Calculated properties

wurtzite AlN alloyed with Ca and Si at 16.7% and 16.7% of the cation sites, respectively, (0001) film at +2% biaxial strain, one quasi-random Al32Ca8Si8N48 cell / r2SCAN+rVV10 / average first-shell bond length of N: 1.885 Å